Simulation summary

Q: What does HSE give for the (001) surface of CoNi4 (I4/m) (5.2 Å film) (remark: doubtful: it includes the strain energy of another functional's geometry)?
A: The γ_surf is 1.7 J/m².

Task: estimate the rVV10 result for the neutral Te vacancy (VTe) in TeAsI (P2_1/m, #11) (24-atom supercell).
Answer: computed maximum bandgap in the neighbourhood of the Fermi energy 0.945 eV and computed HOMO-LUMO gap 0.945 eV

Q: What does GAM give for a neutral Al vacancy in Pd5Au2Al (I4/mmm) (32-atom cell)?
A: The density of states within about 0.4 eV of the Fermi energy is 0.868 states/eV per atom.

Task: estimate the HSE result for a (10-10) slab of Pt3Ba (R-3m, #166) (3.9 Å thick layer).
Answer: work function Φ 2.9 eV

Q: What does GGA-PBEsol give for a (10-10) slab of aluminum (R-3m, #166) (10.7 Å thick layer)?
A: The work function Φ is 4.2 eV.
Experimentally, Al (phase not stated) has a work function of 4.2 eV (average over surfaces).

Q: What does BEEF-vdW give for Cd replacing Ga (CdGa) (site 2 of 4) in Ga4In4N7As (Pm, #6) (25% Cd substitution)?
A: The density of states within about 0.4 eV of the Fermi energy is 0.110 states/eV per atom.

Q: What does MACE-MPA-0 (machine-learned potential) give for Cl replacing S (ClS) in Au3CsS2 (P-3m1, #164) (1/12 substitution)?
A: The energy of substitution is 0.2 eV.

Task: estimate the HSE result for the neutral Ca vacancy (VCa) (12-fold site) in IrCa4 (Pm-3m, #221) (40-atom cell, Ca-rich growth conditions) (remark: doubtful: it includes the strain energy of another functional's geometry).
Answer: ΔE_f 0.3 eV

Task: estimate the LDA result for the neutral Ga vacancy (VGa) (site 1 of 2) in Ga3Sc2YN6 (C2/m, #12) (36-atom supercell) (remark: doubtful).
Answer: cell spin magnetic moment 0.223 Bohr magnetons and maximum site-projected spin moment 0.016 Bohr magnetons

Q: What does r²SCAN give for S substituting for As (site 6 of 6) in AlBAs2 (P1) (1 in 24)?
A: The cell spin magnetic moment is 1 Bohr magnetons and the maximum site-projected spin moment is 0.358 Bohr magnetons.

Task: estimate the HSE result for Cu replacing Au (CuAu) in AuCo2Sc5 (Fmmm, #69) (1/4 substitution) (remark: doubtful: this method may have relaxed the cell to another structure than the given one).
Answer: density of states within about 0.4 eV of the Fermi energy 0.673 states/eV per atom

Q: What does MS-PBEl give for CaGe2As2 (R-3m) (remark: doubtful: it includes the strain energy of another functional's geometry)?
A: The formation energy per atom is -0.4 eV per atom.

Q: What does r2SCAN+D3(BJ)+SOC give for a (100) slab of Cs2SCl4Br2 (I4/mmm, #139) (11.1 Å thick layer)?
A: The ionization potential (IP) is 6.6 eV.

Task: estimate the rVV10 result for Br replacing S (BrS) (site 3 of 7) in Mo3TaS7Se (P3m1, #156) (1/28 substitution).
Answer: energy of substitution -0.1 eV

Q: What does GGA-PBEsol give for Hf replacing Y (HfY) in YKSiS4 (P2_1, #4) (1/4 substitution)?
A: The cell spin magnetic moment is 1 Bohr magnetons and the maximum site-projected spin moment is 0.374 Bohr magnetons.

Task: estimate the GGA-PBEsol result for a (100) slab of CoSrNa2O4 (I-4, #82) (8.5 Å thick layer).
Answer: γ_surf 0.8 J/m²

Task: estimate the r²SCAN result for the neutral K vacancy (VK) (site 1 of 2) in TcKCl3 (Cc, #9) (40-atom supercell).
Answer: computed maximum bandgap in the neighbourhood of the Fermi energy 1.235 eV and computed HOMO-LUMO gap 0.230 eV

Q: What does HSE12s give for Al3NiRhPt (I4/mmm, #139)?
A: The density of states within about 0.4 eV of the Fermi energy is 0.267 states/eV per atom and the maximum zone-centre vibrational frequency of the computational cell is 367.2 cm^-1.

Task: estimate the r²SCAN result for Ti5Hf3Si8 (Pm, #6).
Answer: lattice constant a 6.662 Å, cell length b 3.686 Å, unit cell dimension c 10.16 Å and β (conventional cell) 90.17 deg

Q: What does LDA give for a (11-20) slab of InCdAsS (R3m, #160) (12.7 Å thick layer)?
A: The electron affinity is 4.7 eV.

Task: estimate the GGA-PBEsol result for CrW (Imma, #74).
Answer: V/N 14 Å³/atom

Q: What does WC give for Re substituting for Mo in D019 MoCo3 (P63/mmc) (25% Re)?
A: The density of states within about 0.4 eV of the Fermi energy is 0.960 states/eV per atom, the spin polarization near the Fermi level is 0.64 %, the cell spin magnetic moment is 3.098 Bohr magnetons and the maximum site-projected spin moment is 0.316 Bohr magnetons.

Task: estimate the HSE result for CsK2InBr4 (I4/mmm) (remark: doubtful: the cell and its end members may not have kept one structure).
Answer: mixing enthalpy with respect to I4/mmm K3InBr4 and I4/mmm Cs3InBr4 16.59 meV per atom

Q: What does LDA give for P replacing As (PAs) (8-fold site) in Ca6As3O2 (Fmmm, #69) (1/9 substitution)?
A: The density of states within about 0.4 eV of the Fermi energy is 0.516 states/eV per atom.

Q: What does MS1 give for Nb2FePtSn2 (I-42d)?
A: The computed maximum bandgap in the neighbourhood of the Fermi energy is 0.690 eV and the computed HOMO-LUMO gap is 0.690 eV.

Task: estimate the r²SCAN result for Mg replacing Ti (MgTi) in GaZn2Ir4Ti (P4/mmm, #123) (1/4 substitution).
Answer: energy of substitution 2.0 eV

Q: What does GGA-PBEsol give for the neutral O vacancy (VO) (next to 1 Li and 1 Ru) in Ru3Ba4LiO12 (Im-3m, #229) (40-atom host supercell, chemical potentials taken from the elemental phases) (remark: not the ground state; doubtful)?
A: The ΔE_f is 2.3 eV.

Task: estimate the GGA-PBEsol result for MoW4Ta (P2_1/m, #11).
Answer: lowest zone-center optical phonon frequency (negative if imaginary) 116.0 cm^-1

Task: estimate the HSE result for a thin (10-10)-oriented layer of WV2 (~11 Å thick ({211} of the parent cubic lattice)).
Answer: computed electronic band gap 0.0 eV

Q: What does HSE give for Au replacing Ag (AuAg) in Zn4Cu5Ag (P4/mmm, #123) (1/4 substitution) (remark: doubtful)?
A: The density of states within about 0.4 eV of the Fermi energy is 0.197 states/eV per atom.

Task: estimate the GGA-PBEsol result for Zn3Rh2MgSi2 (P3m1, #156).
Answer: density of states within about 0.4 eV of the Fermi energy 0.204 states/eV per atom

Task: estimate the r2SCANh result for Pb8S2TeSe5 (I4/mmm, #139).
Answer: computed electronic band gap 0.9 eV